PET-OMAD-S (machine-learned potential) predicts that Cs₂Te₅ [C2/m, monoclinic] has a bulk modulus of 17 GPa.
SevenNet-l3i5 (machine-learned potential) predicts that KRuF6 [R-3] has a bulk modulus of 6 GPa.
Stillinger-Weber (force field) predicts that Cd₃Hg₂S₄Se [R3m, rhombohedral] has a bulk modulus of 62 GPa.
GGA-PBEsol gives Pt₆Cd₃Ag [Pm, monoclinic] a bulk modulus of 197 GPa.
PET-OMat-S (machine-learned potential) predicts that Ga₃PAsSb [Imm2, orthorhombic] has a bulk modulus of 57 GPa.
MACE-MPA-0 (machine-learned potential) predicts that HgInNO [Pmc2₁, orthorhombic] has a bulk modulus of 83 GPa.
PET-OMAD-S (machine-learned potential) gives Mo₄Sn₃PbO₁₆ [R3, rhombohedral] a bulk modulus of 22 GPa.
PET-OMat-S (machine-learned potential) predicts that BeCu2SnTe4 [I-4] has a bulk modulus of 49 GPa.